Calculated properties

| Crystal | Space group | System | Method | Result |
|---|---|---|---|---|
| AsIrZr | P4/nmm, #129 | - | PBEsol | density of states within about 0.4 eV of the Fermi level 0.628 states/eV per atom; energy relative to the F-43m order 426.9 meV/atom |
| cubic B12Sc | - | pressurized to 4.5 GPa | HSE06 | density of states within about 0.4 eV of the Fermi level 0.065 states/eV per atom |
| MoSe10Sn2Zr2 | P3m1, #156 | - | optB88-vdW | density of states within about 0.4 eV of the Fermi level 0.291 states/eV per atom |
| CuO8V3 | C2/m, #12 | - | WC | density of states within about 0.4 eV of the Fermi level 0.392 states/eV per atom; largest spin moment on one atom 0.481 μB |